First-principles data

1. gas-phase dissociative electron attachment e⁻ + Zr(tBu)Cl3 → ZrCl3 + tBu⁻: ωB97M-V//ωB97X-D3(BJ) (remark: not checked against measurements) minimum energy thermochemically required for the reaction at 0 K 2.75 eV
2. the gas-phase ion-pair formation e⁻ + Mo(NtBu)2Cl2 → Mo(NtBu)2Cl⁺ + Cl⁻ + e⁻: B2GP-PLYP-D3(BJ)//ωB97X-D3(BJ) (remark: not checked against measurements) minimum energy thermochemically required for the reaction at 0 K 7.89 eV